Calculated properties

Crystal; Symmetry; System; Theory; Remark; Result
4H-SiC; -; B atom occupying a C lattice site, ground-state structure at each charge state q; r2SCAN; not checked against measurements; "lowest principal value of the defect elastic dipole, q = -1, Fermi energy at the valence-band maximum (expansion positive) 6.0 eV; elastic dipole tensor, middle principal component, q = -1, E_F at VBM, positive if the defect expands the lattice 6.0 eV; maximum principal elastic dipole, charge -1, E_F − E_VBM = 0 (positive for expansion) 10.1 eV"
gaseous ZrClBr; -; name: bromochlorozirconium; binary-encounter-Bethe (BEB) theory on Hartree-Fock orbitals with an ωB97M-V threshold; "not checked against measurements; its ionization threshold is unsure; Hartree-Fock's electronic state may differ from DFT's"; "total electron-impact ionization cross section at 8 eV 0.103 Å²; total electron-impact ionization cross section at 10 eV 0.476 Å²; total electron-impact ionization cross section at 12 eV 1.03 Å²; total electron-impact ionization cross section at 15 eV 3.09 Å²; total electron-impact ionization cross section at 20 eV 6.20 Å²; total electron-impact ionization cross section at 30 eV 9.59 Å²"
amorphous Al2O3 with 7.2 F per nm²; -; reaction aniline → NHPh* + H* (by N-H scission), 1.11 nm² cell; r2SCAN+rVV10; "this method missed its lab check on barriers; includes a rearrangement of the surface; one patch of a glass that a learned potential made; the slab has a lower form"; activation barrier from the adsorbed state 1.88 eV
quartz (SiO2); P3_221, No. 154; complex of a Sn atom occupying a Si lattice site and a vacant O site, total spin moment of 0 μB in the 0 charge state and 1 μB in the -1 charge state; r2SCAN; "from an extrapolated curve; such barriers missed their lab check, and real ones can be far lower"; "classical barrier to electron trapping by the defect in charge state 0, from configuration-coordinate curves 0.05 eV; ΔE_b for e⁻ capture (Marcus), initial charge state 0 0.03 eV; Marcus barrier for hole capture in charge state -1 2.22 eV"